Calculated properties

r2SCAN+rVV10//rev-vdW-DF2 gives Ru(CH3)(CO)2 on Ru(0001) (remark: the same calculation in rev-vdW-DF2 missed its lab check) a formation energy (against Ru(s), CH4(g), H2O(g) and H2(g)) of 3.37 eV.

rev-vdW-DF2 gives CCCHO on Mo(321) (remark: this method missed its lab check) a formation energy (against CH4(g), H2O(g) and H2(g)) of 1.90 eV.